Within r²SCAN, Ru substituting for Al at the coincidence interface of Al3Sc(111) with N-terminated wurtzite AlN(000-1) (substituting on the most compressed Al site, one solute atom per 1.16 nm², matched at 4:13 surface cells, rotated by 13.9°, AlN strained by 3.2% and 3.2%) (remark: not checked against measurements; an idealized interface, with no sites tried inside the AlN) is found to have an E_seg relative to a substitutional site in bulk Al3Sc (negative if bound) of 0.09 eV.
Within rev-vdW-DF2, the elementary step AlH(CH3)2* → AlH(CH3)* + CH3* on NiAl(110) (Al/Ni termination) precovered with 2.4 Cp per nm² (cell cross-section 1.64 nm^2) (remark: this method missed its lab check on clean surfaces' barriers; the search may have missed a lower arrangement of the layer; any barrier to entering the layer is left out) is found to have a transition-state level on the energy profile, with the gas-phase reactant as zero of -1.11 eV.
An In atom (neighbours O at 1.99, 2.15, 2.16 and 2.26 Å; H at 1.84 Å; nearest metal Ga at 3.01 Å; 1.84 Å from the defect) at an O vacancy holding one H (charge 0; as H on metal; the missing O was bonded to 2 In and 1 Zn; nearest metals In at 2.1 Å, Zn at 2.5 Å, In at 2.5 Å, Zn at 2.6 Å and Zn at 3.7 Å) in InGaZnO4 in a low-density amorphous state at 4.75 g/cm³ was studied in LAK on r²SCAN geometries (remark: not checked against measurements; a learned potential made the glass; the isotropic part lacks core polarization; this form is never the stable one in HSE06), where its isotropic ¹¹⁵In HFCC equals 112 MHz, its principal value of A(¹¹⁵In) with the smallest magnitude equals 105 MHz, its middle eigenvalue of the In-115 hyperfine matrix (ordered by magnitude) equals 107 MHz and its largest-magnitude principal value of the ¹¹⁵In hyperfine tensor equals 124 MHz.
The removal of one surface atom as GeBr2(g) on Ge(111), H-capped at every top Ge atom, with Br in place of 7.2 H per nm² (1.25 nm^2 surface supercell) was studied in r²SCAN+rVV10 (remark: not checked against measurements; an upper bound), where its lowest removal energy found among the sites, with any ligands supplied by the surface equals 3.94 eV.
CCCC(CF)O on η2-CuAl(001) with mixed Al/Cu termination (cell axes ordered b < c < a) was studied in optB88-vdW//rev-vdW-DF2 (remark: the same calculation in rev-vdW-DF2 missed its lab check; the surface itself rearranges), where its ΔE_form (ref. CH4(g), H2O(g), HF(g), H2(g)) equals 8.52 eV.
a single Co adatom on Al(111) with 0.25 ML Mg substituted into the top layer was studied in transition-state theory on RPBE with r²SCAN+rVV10's prefactor (remark: not checked against measurements; the adatom is metastable, as it's lower once it enters or rearranges the surface; functionals disagree on its spin; the added element's arrangement is assumed; the prefactor is assumed, and may be tenfold off; only a scale, as the barrier is under 3 kT), where its per-path rate constant for adatom exchange with a surface atom at 25 °C equals 2.8e+12 s⁻¹, its per-path rate constant for adatom exchange with a surface atom at 100 °C equals 3.1e+12 s⁻¹, its per-path rate constant for adatom exchange with a surface atom at 250 °C equals 3.4e+12 s⁻¹ and its per-path rate constant for adatom exchange with a surface atom at 400 °C equals 3.7e+12 s⁻¹.
Within r²SCAN+rVV10//rev-vdW-DF2, the step in which adsorbed RuCl4 and adsorbed AlCl3 react to give adsorbed AlCl4 and adsorbed RuCl3 on Al/Ru-terminated RuAl(110) (remark: this method puts whole depositions too far uphill; the slab's lower magnetic state isn't used) is found to have a ΔE_r (each adsorbed species calculated separately) of 0.97 eV.
Ba substituting for C (Ba_{C}) in 4H-SiC in P63mc (4H polytype, hexagonal carbon site, q = +2, 2 unpaired spins, without phonon-carrier scattering, orientation-averaged) was studied in PBEsol (partly with r²SCAN force constants) + T-matrix and Boltzmann transport (remark: the same calculation in r2SCAN missed its lab check on dopants that give free carriers; the defect's scattering is probably a little low; leaves out scattering by the defect's spin or reorientation; from a small supercell, whose images affect the defect strongly; sensitive to a small gap between the defect's levels), where its defect density threshold for 10% suppression of κ_ph at room temperature equals 1.4e+18 cm^-3 and its defect density threshold for 50% suppression of κ_ph at room temperature equals 2.7e+19 cm^-3.
Within rev-vdW-DF2, the reaction SiI3OCH3* → SiI2OCH3* + I* on Si-terminated NbSi2(10-12) precovered with 11.7 O per nm² (1.53 nm² cell) (remark: this method missed its lab check on clean surfaces' barriers; the surface itself rearranges; the layer rearranges into a lower form than its reference; the layer rearranges into a higher form than its reference, and a lower one may exist; the layer has a lower arrangement that the search missed; may include a further rebuilding of the surface) is found to have a reverse activation barrier from the separately adsorbed products of 2.01 eV.
Within PBEsol ΔSCF on r²SCAN+rVV10 geometries, an N atom (bonded to N) of intact adsorbed N2O on (-111)-oriented monoclinic ZrO2 after surface hydroxylation (4.5 × 10¹⁴ OH/cm² in bridging sites) (surface coverage 0.75 nm⁻²) (remark: not checked against measurements; less sure, as electrons probably drifted into a level that the hole pulls down) is found to have a chemical shift ΔE_b of the nitrogen 1s binding energy relative to nitrogen bonded to nitrogen in N2O vapour of -1.70 eV.
Within non-spin-polarized r²SCAN+rVV10//rev-vdW-DF2, the reaction O2* → 2 O* on ZrSi2(021) (remark: the same calculation in rev-vdW-DF2 missed its lab check; these minima needn't be the lowest) is found to have a forward E_b with the local minimum just ahead of the TS on the path as initial state of 0.104 eV and a reverse barrier from the local minimum just after the transition state of 5.011 eV.
The reaction C3H7* → H* + C3H6(g) (β-hydride elimination; the group's β H atom goes to a surface Ge atom that is two bonds from its site) at the two atoms of one dimer (Ge-C3H7 and Ge-H) on otherwise clean Si(001)-(2×1) surface whose top layer is Ge (slab area 2.36 nm² per cell) was studied in rev-vdW-DF2//r²SCAN+rVV10 (remark: not checked against measurements; a state with two lone dangling bonds may have a lower, spin-polarized form), where its E(separated products) − E(initial state) equals 1.94 eV, its surface reaction energy before desorption of the gaseous product equals 1.06 eV and its energy required to desorb the gaseous product equals 0.89 eV.
The etch step *Ti + *Br → TiBr(g) (the Ti is an adatom, and takes Br from the terrace) on Br-covered Ti(0001) (0.8 Br atoms per nm² on the terrace) (1.19 nm^2 surface supercell) was studied in transition-state theory on rev-vdW-DF2//r²SCAN+rVV10 (remark: not checked against measurements; its electronic state is in doubt; r2SCAN+rVV10's magnetism here may be an artefact; the products lie above the transition state; the saddle may be that of another motion), where its log10 k for crossing the barrier at 25 °C (k in s⁻¹) equals 10.5, its log10 k for crossing the barrier at 250 °C (k in s⁻¹) equals 11.3 and its log10 k for crossing the barrier at 600 °C (k in s⁻¹) equals 11.6.
Within r²SCAN+rVV10, Cu(111)-supported Zn6 cluster (most stable three-dimensional or standing geometry) is found to have a min. d(Zn–Zn), intracluster of 2.47 Å, a nearest-neighbour distance to surface Cu of 2.40 Å, a sum of the Bader charges of the cluster atoms of 0.62 e, a net Hirshfeld spin moment of the cluster of 0.0 Bohr magnetons and an E_adh, frozen free-cluster reference (positive = bound) of 8.21 eV.
Within r²SCAN+rVV10, the reaction In(CH3)2* → InCH3* + CH3* (decomposition of an adsorbed fragment; the group's CH3 moves to a surface Al atom that is three or more bonds from its site, and its In atom bonds to a surface As atom that is two bonds from its site) at two bonded surface atoms (Al-CH3 and As-In(CH3)2) on otherwise clean AlAs(110) surface (periodic surface cell, 1.36 nm²) is found to have a ZPVE correction to the activation barrier of 0.00 eV and a ZPE(final state) − ZPE(initial state) of 0.01 eV.
Rh substituting for B (Rh_{B}) in HfB2 in P6/mmm was studied in r²SCAN (remark: not checked against measurements; may not be converged with the cell's size), where its heat of solution of rhodium (references: bulk Rh and bulk B) equals 4.36 eV.
Within r²SCAN-D4//ωB97X-D3(BJ), the gas-phase silylation Pt(CH3)2(COD) + SiHCl3 → Pt(SiCl3)(CH3)(COD) + CH4 (cod: 1,5-cyclooctadiene) (remark: not checked against measurements) is found to have a ΔH_rxn at 298 K of -128.5 kJ mol⁻¹.
Within r²SCAN ΔSCF on r²SCAN+rVV10 geometries, an N atom (bonded to 2 C and Hf; accepting an H bond from O; one of 4 alike) of intact adsorbed Hf(NEt2)4 on amorphous Al2O3 surface at a coverage of 7.2 OH per nm² (surface coverage 0.45 nm⁻²) (remark: not checked against measurements; one small patch, and a learned potential made the glass; the surface is metastable, as it has a lower form; at best metastable, as a reacted form is lower) is found to have a N 1s binding-energy shift relative to gas-phase Hf(NEt2)4 (N bonded to 2 C and Hf) of -0.79 eV, an initial-state part of the N 1s shift (relative to N bonded to 2 C and Hf in gaseous Hf(NEt2)4) of -0.26 eV and a final-state (screening) part of the N 1s shift (relative to N bonded to 2 C and Hf in gaseous Hf(NEt2)4) of -0.53 eV.
Within r²SCAN+rVV10//rev-vdW-DF2, the reaction Ir(MeCp)(cod)* → Ir(cyclo[CCH2CH2CHCHCH2CH2CH])(MeCp)* + H* on Ir(111) precovered with 3.7 N per nm² (1.61 nm² cell, cod: 1,5-cyclooctadiene) (remark: the same calculation in rev-vdW-DF2 missed its lab check on clean surfaces' barriers; the clean surface's cell may differ in width; the clean surface's value is doubtful) is found to have a TS energy shift, covered minus clean surface, gas-referenced of 0.48 eV.
Within rev-vdW-DF2, dissociation of adsorbed Rh(acac)(CO)2 into Rh(CO)2* and acac* on rhodium(211) bearing a NH precoverage of 7.9 nm⁻² (1.78 nm² cell, acac: acetylacetonate) (remark: this method missed its lab check on clean surfaces' barriers; DFT didn't follow the whole path; it binds differently on the clean surface) is found to have a TS energy shift, covered minus clean surface, gas-referenced of 3.22 eV.
A surface Ti atom (bonded to 4 O, and to N of the adsorbate; 0.9 Å below the adsorbate-free surface's top heavy atom) beside the adsorbed product of the step Hf(NMe2)3* → Hf(NMe2)2* + NMe2* (earlier: Hf(NMe2)4 dissociates at its bond to NMe2) on bare (101) surface of anatase TiO2 (surface coverage 0.86 nm⁻²) was studied in PBEsol ΔSCF on r²SCAN+rVV10 geometries (remark: its lab check passed, but had no case like this; the product may have lower forms; less sure, as electrons probably drifted into a level that the hole pulls down; less sure for a transition metal in a compound), where its Ti 2p3/2 core-level shift with respect to the substrate line equals -0.72 eV.
Within r²SCAN, C substituting for O paired with C substituting for O (C_{O}–C_{O}) in HfO2 in Pca21 (charge +4, at a 4-fold site of O, C1 symmetry, local vibrational mode: the 4th highest of 4) (remark: its lab check passed, but had no case like this; may lie within the host's longitudinal optical band) is found to have a harmonic wavenumber of 807 cm^-1.
An O atom (bonded to 1 Ga and 2 Zn at 1.82 to 1.91 Å) (the higher in coupling of 2 such) in amorphous Ga-Zn oxide (Ga:Zn = 2:1) (defect-free, quenched sample 4) was studied in r²SCAN (remark: such values missed their lab check; a learned potential made the glass), where its ¹⁷O QCC (C_Q) equals 5.85 MHz and its electric field gradient asymmetry parameter equals 0.46.
C on Al's site in wurtzite AlN in P63mc (net spin 1 μB at charge +2 and 0 μB at charge +1) was studied in DD-r²SCAN (remark: other motions may carry the capture; one vibration describes it poorly; from an extrapolated curve; such barriers missed their lab check, and real ones can be far lower), where its activation barrier for capture of an electron at charge +2, Marcus model equals 1.69 eV.